When rhombohedral Ca₂MgN₆C₆O₆ (R3̄) is calculated with GGA-PBEsol, the direction-averaged hole mass m_h (harmonic mean) is 2.462 m_0, the Voigt–Reuss–Hill shear modulus is 37.30 GPa, the polycrystalline Young's modulus (Hill) is 95.38 GPa, the c11 is 211.0 GPa and the c12 is 51.80 GPa.
We ran GGA-PBEsol on stannite Cu2CdSiTe4 (I-42m) and found that its V/N is 27 Å³/atom.